First-principles data

crystal  symmetry  system  theory  result
Na2BeGeSe3S  P1  +0.75% biaxial strain in the (001) plane  DFT-PBEsol  lowest zone-center optical phonon frequency (negative if imaginary) 61.89 cm-1; mean electronic dielectric constant ε_∞ 5.785; orientationally averaged refractive index in the long-wavelength limit 2.405
Bi₂RbCsS₄  #5  -  DFT-r2SCAN  volume per atom 36 Å³/atom
HfGeSi2O8  Immm  -  MS2  volume per atom 9 Å³/atom
Au₄SnSiBi₄  #6  -  DFT-r2SCAN  N(E) within ~0.4 eV of E_F 0.372 states/eV per atom; highest Gamma-point phonon wavenumber of the calculated cell 306.9 cm-1; energy of mixing ΔE_mix (reference states: Au₂SnBi₂ and Au₂SiBi₂, both in space group P21/m) 10.45 meV atom⁻¹